Simulation summary

InSiTeS2, sheet by vdW-DF3-opt2 (remark: doubtful: it includes the strain energy of another functional's geometry) => ΔE_mix vs. isostructural 2D InSiTe3 and 2D InSiS3 8.139 meV atom⁻¹